Calculated properties

Crystal, Space group, System, Method, Result
(112)-oriented LiPd2Al surface, I4/mmm, -, RPBE, RPBE-calculated oxygen adsorption energy ΔE_O* -0.23 eV; energy of adsorption of CO (GGA-RPBE) -0.97 eV; difference in adsorption energy (O minus CO) calculated with the RPBE functional 0.74 eV
(010)-oriented Er2Pt9Ga3 surface, C2/c, -, RPBE, RPBE-calculated oxygen adsorption energy ΔE_O* 0.41 eV; energy of adsorption of CO (GGA-RPBE) -1.25 eV; difference in adsorption energy (O minus CO) calculated with the RPBE functional 1.65 eV
Ta7PtB8, Pmmn, (001) surface, RPBE, RPBE-calculated oxygen adsorption energy ΔE_O* 0.80 eV; energy of adsorption of OH (GGA-RPBE) 0.27 eV; difference in adsorption energy (O minus OH) calculated with the RPBE functional 0.54 eV
(102)-oriented LiCu5As2Se8 surface, P-4, -, RPBE, RPBE-calculated oxygen adsorption energy ΔE_O* 1.68 eV